{"formula": "CsHSe", "sg": "#160", "case": "point defect H_i (q = 0), 36-atom supercell, elemental reference states", "xc": "DFT (PBEsol)", "formation energy [eV]": 1.3}
{"formula": "AlGa2Sb3", "sg": "#8", "case": "point defect V_Sb (q = 0) (next to 2 Al and 2 Ga), 36-atom supercell, elemental reference states", "xc": "SevenNet-0 (machine-learned potential)", "formation energy [eV]": 2.3}
{"formula": "Zn4PdPt3Ba2", "sg": "#115", "case": "point defect V_Zn (q = 0) (site 1 of 3), 30-atom supercell, elemental reference states", "xc": "SevenNet-l3i5 (machine-learned potential)", "formation energy [eV]": 1.2}
{"formula": "WTa2Se4Te2", "sg": "#156", "case": "point defect B_i (q = 0), 36-atom supercell, elemental reference states", "xc": "BEEF-vdW", "remark": "doubtful: it includes the strain energy of another functional's geometry", "formation energy [eV]": 1.0}
{"formula": "NbFeB4", "sg": "P6/mmm", "case": "neutral Nb vacancy, 24-atom cell, from the pure elements", "xc": "MS0", "remark": "doubtful: it includes the strain energy of another functional's geometry", "formation energy [eV]": 2.9}
{"formula": "NiCrMg6O8", "sg": "#123", "case": "point defect Ni_Mg (q = 0) (site 2 of 3), 32-atom supercell, elemental reference states", "xc": "DFT-LDA", "remark": "doubtful: it includes the strain energy of another functional's geometry", "formation energy [eV]": 4.6}
{"formula": "ordered MoS1.75Te0.25", "sg": "#156", "case": "point defect V_Mo (q = 0) (site 4 of 4), 36-atom supercell, elemental reference states", "xc": "HSE06+D3(BJ)", "remark": "doubtful: it includes the strain energy of another functional's geometry", "formation energy [eV]": 4.9}
{"formula": "SiC", "sg": "Amm2", "case": "neutral Si-on-C antisite (next to 2 C), 48-atom cell, C-rich", "xc": "optB88-vdW", "remark": "doubtful: it includes the strain energy of another functional's geometry", "formation energy [eV]": 0.3}
{"formula": "KAs4O6Br", "sg": "#191", "case": "point defect Br_i (q = 0), 36-atom supercell, elemental reference states", "xc": "DFT (PBEsol)", "formation energy [eV]": 1.4}
{"formula": "Pt3CrY2Si4", "sg": "#115", "case": "point defect H_i (q = 0), 30-atom supercell, elemental reference states", "xc": "SevenNet-l3i5 (machine-learned potential)", "formation energy [eV]": 0.4}
{"formula": "RhV2C", "sg": "#194", "case": "point defect v_Rh (q = 0), 32-atom supercell, elemental reference states", "xc": "r2SCAN+SOC", "remark": "doubtful: it includes the strain energy of another functional's geometry", "formation energy [eV]": 2.9}
{"formula": "In3Ga2P2As3", "sg": "Cm", "case": "neutral In-on-Ga antisite (next to 3 As and 1 P), 30-atom cell, from the pure elements", "xc": "WC", "remark": "doubtful: it includes the strain energy of another functional's geometry", "formation energy [eV]": 0.3}
{"formula": "LaTa3O9", "sg": "Pnma", "case": "neutral Ta-on-La antisite, 52-atom cell, from the pure elements", "xc": "DFT (PBEsol)", "formation energy [eV]": 6.3}
{"formula": "SnPtSSe3", "sg": "P3m1", "case": "neutral Sn vacancy, 24-atom cell, from the pure elements", "xc": "r2SCAN+D3(BJ)", "formation energy [eV]": 4.7}
{"formula": "ZrV4W", "sg": "F-43m", "case": "neutral V-on-Zr antisite, 24-atom cell, from the pure elements", "xc": "DFT (PBEsol)", "formation energy [eV]": 0.2}
{"formula": "TaW7", "sg": "P-4m2", "case": "neutral W vacancy (site 3 of 3), 32-atom cell, W-rich", "xc": "DFT (PBEsol)", "formation energy [eV]": 4.2}